| Crystal | Space group | Theory | Remark | Voigt–Reuss–Hill shear modulus [GPa] | Isotropic Young's modulus in the Voigt–Reuss–Hill (VRH) scheme [GPa] | c11 [GPa] | c12 [GPa] | c13 [GPa] | c33 [GPa] |
|---|---|---|---|---|---|---|---|---|---|
| KMn2As2 | I4/mmm | MACE-MPA-0 (machine-learned potential) | not the ground state | 21.59 | 52.73 | 56.81 | 23.07 | 17.95 | 52.57 |